formula, space group, system, method, result
ordered Ta0.5Nb0.5Co2Al, P4/mmm, -, PBEsol+DMFT, maximum PM-phase persistent d-shell moment 0.518 μ_B; max. instantaneous d moment 1.704 μ_B; mass enhancement factor 1.942
Y3PS2(11-20) surface, P-3m1, slab thickness = 7.8 Å, r²SCAN, workfunction 2.91 eV